Task: estimate the HSE result for MoCa₃O₆ (space group R-3, rhombohedral).
Answer: calculated E_g 4.0 eV